Simulation summary

- Ba5Bi3O (I4/mcm), (001) facet, outermost layer 0.5 Ba (out of 2 Ba), subsurface BaBi2: r²SCAN+rVV10 vacuum work function 1.92 eV
- HfTiN (Cmmm), (100) facet, outermost layer Ti, subsurface Hf2N2: DFT (r2SCAN) vacuum work function 3.62 eV
- Cr3Si-type V3Ge, (100) facet, outermost layer V, subsurface V2Ge: DFT (r2SCAN) vacuum work function 3.53 eV
- SrRu3O12 (R3c), (01-12) facet, outermost layer O, subsurface O: DFT (r2SCAN) vacuum work function 6.19 eV
- LaMg4Pd (Pmma), (101) facet, outermost layer La, subsurface Mg: DFT (r2SCAN) vacuum work function 2.92 eV
- La2Ni4GaSb3 (P-4m2), (001) facet, outermost layer Ni, subsurface GaSb: DFT (r2SCAN) vacuum work function 4.33 eV
- ScHfN2 (R-3m), (10-11) facet, outermost layer Sc, subsurface N: DFT (r2SCAN) vacuum work function 2.99 eV
- TaAgAu (P4/nmm), (101) facet, outermost layer a half-occupied layer of Au, subsurface TaAg: DFT (r2SCAN) vacuum work function 4.30 eV
- DySb (Fm-3m), (111) facet, outermost layer a half-occupied layer of Dy, subsurface Sb: r²SCAN+rVV10 vacuum work function 2.36 eV
- Sr2Pd3CuSn4 (P-4m2), (100) facet, outermost layer SrPdCuSn2, subsurface SrPd2Sn2: DFT (r2SCAN) vacuum work function 3.91 eV
- Ca5MgIn4 (P4/mmm), (100) facet, outermost layer MgIn3 (out of MgIn4), subsurface 5 Ca: DFT (r2SCAN) vacuum work function 3.82 eV
- HfSn (P213), (111) surface, ending in half a plane of Sn over Hf: DFT (r2SCAN) vacuum work function 3.88 eV
- TmCuSn (P63/mmc), (21-30) surface, ending in half a plane of Tm over CuSn: DFT (r2SCAN) vacuum work function 3.63 eV
- TiRh4Zn2Al (P4/mmm), (101) surface, ending in half a plane of Zn over 2 Rh: DFT (r2SCAN) vacuum work function 4.46 eV
- CeRuB2 (Pnma), (101) facet, outermost layer Ru, subsurface 2 Ce: DFT (r2SCAN) vacuum work function 2.53 eV
- YScPd (Pnma), (100) facet, outermost layer Y, subsurface Sc: DFT (r2SCAN) vacuum work function 2.77 eV